Within RPBE ΔSCF on r2SCAN+rVV10 geometries, a surface Mo atom (bonded to O and 10 Mo, and to I of the adsorbate; 1.1 Å below the adsorbate-free surface's top heavy atom; one of 4 alike) beside reacted SiH2I2 (split into SiH2 (on O) and 2 × I (on Mo)) on Mo(110)-(2×1)-O (θ = 1/2, 3-fold hollow sites) (coverage 0.89 per nm²) (remark: its lab check passed, but had no case like this; other products may be lower) is found to have a Mo 3d5/2 core-electron binding energy (CEBE) from EF on a scale anchored to one measured line of 228.04 eV and a XPS chemical shift of Mo 3d5/2 from the substrate component of 0.14 eV.